formula & space group & case & functional & net moment [μB per atom] \\
\hline
manganese platinum nitride (Mn$_3$PtN) & P-4m2, No. 115 & under biaxial strain of -2.4% in the (001) plane & PBEsol & 0.00 \\
intermetallic MnFe$_2$Pd$_4$Ni$_5$ & Pmm2, No. 25 & - & TPSS & 1.19 \\